{"formula": "TiO2(B)", "case": "under biaxial strain of -1.5% in the (001) plane", "xc": "DFT-LDA", "remark": "doubtful", "directional harmonic mean hole mass ⟨1/mh*⟩⁻¹ [m0]": 3.702, "observed": "unstrained TiO2 (anatase, I41/amd): hole mass 0.8 m_e"}
{"formula": "SnSi4C5", "sg": "R3m", "case": "-1% biaxial strain in the (0001) plane", "xc": "PBE+D3", "directional harmonic mean hole mass ⟨1/mh*⟩⁻¹ [m0]": 0.609}
{"formula": "orthorhombic Pb2ScNbO6", "sg": "Pmm2", "xc": "DFT (PBE)", "remark": "doubtful", "directional harmonic mean hole mass ⟨1/mh*⟩⁻¹ [m0]": 0.601}
{"formula": "tetragonal Ga2AlPAs2", "sg": "I-4m2", "case": "under biaxial strain of -1.2% in the (100) plane", "xc": "DFT (PBEsol)", "directional harmonic mean hole mass ⟨1/mh*⟩⁻¹ [m0]": 0.193, "strain energy Es [meV atom⁻¹]": 3.363, "mean biaxial stress (tension positive) [GPa]": -1.980}
{"formula": "tetragonal Li3AsO4", "sg": "I4/mmm", "xc": "DFT (PBEsol)", "directional harmonic mean hole mass ⟨1/mh*⟩⁻¹ [m0]": 1.342}
{"formula": "PbS", "case": "sheet", "xc": "DFT (PBE)", "directional harmonic mean hole mass ⟨1/mh*⟩⁻¹ [m0]": 0.177}
{"formula": "monoclinic GeSi2O6", "sg": "C2", "case": "under biaxial strain of +0.5% in the (001) plane", "xc": "mBJ", "remark": "doubtful", "directional harmonic mean hole mass ⟨1/mh*⟩⁻¹ [m0]": 4.015}
{"formula": "Ba2SnGeTe4", "case": "two-dimensional crystal", "xc": "GLLB-SC", "directional harmonic mean hole mass ⟨1/mh*⟩⁻¹ [m0]": 0.331}
{"formula": "orthorhombic Ge2N2O", "sg": "Imm2", "case": "+3% axial strain along [010] at fixed cross-section", "xc": "PBE+D3", "directional harmonic mean hole mass ⟨1/mh*⟩⁻¹ [m0]": 1.413, "strain energy Es [meV atom⁻¹]": 6.283, "tension-positive uniaxial stress [GPa]": 4.768}
{"formula": "ScYO3", "sg": "P63/mmc", "case": "at 9 GPa", "xc": "DFT (PBEsol)", "remark": "doubtful", "directional harmonic mean hole mass ⟨1/mh*⟩⁻¹ [m0]": 2.392}
{"formula": "monoclinic HfZr2SiO8", "sg": "Cm", "case": "keeping the HfZr2TiO8 lattice", "xc": "r2SCAN meta-GGA", "remark": "doubtful", "directional harmonic mean hole mass ⟨1/mh*⟩⁻¹ [m0]": 8.024}
{"formula": "orthorhombic W3MoSe4Te4", "sg": "Pmm2", "xc": "rev-vdW-DF2", "directional harmonic mean hole mass ⟨1/mh*⟩⁻¹ [m0]": 1.081}
{"formula": "orthorhombic ZnGeN2", "sg": "Pna21", "xc": "DFT (PBEsol)", "directional harmonic mean hole mass ⟨1/mh*⟩⁻¹ [m0]": 0.465}
{"formula": "Sr2OBr2", "sg": "Cmmm", "case": "on the lattice of Sr2OCl2", "xc": "LAK", "directional harmonic mean hole mass ⟨1/mh*⟩⁻¹ [m0]": 1.456}
{"formula": "cubic Rb2VNbO6", "sg": "Fm-3m", "xc": "DFT (PBEsol)", "remark": "doubtful", "directional harmonic mean hole mass ⟨1/mh*⟩⁻¹ [m0]": 1.387}
{"formula": "orthorhombic LaF3", "sg": "Pnma", "xc": "DFT (PBE)", "remark": "doubtful", "directional harmonic mean hole mass ⟨1/mh*⟩⁻¹ [m0]": 7.818}